Calculations on tetragonal ZnCdS$_{2}$ (#122) with vdW-DF-cx yield a formation energy of -0.76 eV/atom.

Calculations on tetragonal W$_{8}$Ta (#139) with SevenNet-0 (machine-learned potential) yield a formation energy of -0.10 eV/atom.

With r2SCAN meta-GGA, we obtain for rhombohedral Zn$_{5}$S$_{2}$SeTe$_{2}$ (#160) a formation energy of -0.73 eV/atom.

With DFT (PBEsol), we obtain for Sc3Au3ZnSn2 (Amm2) a formation energy of -0.71 eV/atom.